clean RuAl(110), Pt atom (in C8H12Pt; bonded to 3 C, and to Al and 2 Ru of the surface) of reacted Pt(MeCp)Me3 (split into C8H12Pt (on Al and Ru), CH3 (on Al and Ru) and H (on Ru)), adsorbed at a surface density of 1.00 × 10¹⁴ per cm² by RPBE ΔSCF on r²SCAN+rVV10 geometries (remark: not checked against measurements; other products may be lower; less sure for a transition metal in a compound) -> core-level Pt 4f7/2 binding-energy shift (relative to Pt bonded to 8 C in gaseous Pt(MeCp)Me3, after adding the adsorbate-free surface's work function) -2.11 eV
p(2×2) asymmetric-dimer reconstruction of clean Si(100), Pt atom (bonded to 4 C, and to Si of the surface) of intact adsorbed Pt(MeCp)Me3, adsorbed at a surface density of 0.85 × 10¹⁴ per cm² by HSE06 ΔSCF on r²SCAN+rVV10 geometries (remark: not checked against measurements; partly dissociated, with a bond stretched by over 18%; at best metastable, as a reacted form is lower; less sure, as electrons probably drifted into a level that the hole pulls down; less sure for a transition metal in a compound) -> core-level Pt 4f7/2 binding-energy shift (relative to Pt bonded to 8 C in gaseous Pt(MeCp)Me3) -0.47 eV
clean Ru(0001), Pt atom (in C2H6Pt; bonded to 2 C, and to 3 Ru of the surface) of reacted Pt(MeCp)Me3 (split into C2H6Pt (on Ru), C6H7 (on Ru) and CH3 (on Ru)), adsorbed at a surface density of 0.99 × 10¹⁴ per cm² by r²SCAN ΔSCF on r²SCAN+rVV10 geometries (remark: not checked against measurements; other products may be lower; less sure for a transition metal in a compound) -> core-level Pt 4f7/2 binding-energy shift (relative to Pt bonded to 8 C in gaseous Pt(MeCp)Me3, after adding the adsorbate-free surface's work function) -2.11 eV, initial-state part of the Pt 4f7/2 shift (relative to Pt bonded to 8 C in gaseous Pt(MeCp)Me3, after adding the adsorbate-free surface's work function) 0.71 eV, final-state (screening) part of the Pt 4f7/2 shift (relative to Pt bonded to 8 C in gaseous Pt(MeCp)Me3, after adding the adsorbate-free surface's work function) -2.82 eV